DFT results

| compound | case | functional | remark | reverse barrier height measured from the adsorbed product state [eV] |
|---|---|---|---|---|
| α-cristobalite SiO2(101) with 4.9 single silanols per nm² | etch step (*O)SiF3 + H2O(g) + H2O(g) → *OH + H2O(g) + SiF3(OH)(g) (H2O breaking the last Si-O back bond, with a second H2O as the proton's relay; once the site has reacted with 2 HF), 1.63 nm² cell | HSE06-D3(BJ)//r2SCAN+rVV10 | r2SCAN+rVV10 missed its lab check on barriers; a higher saddle may lie on the way; the saddle covers only a later part of the step; the saddle covers only part of the step | 0.72 |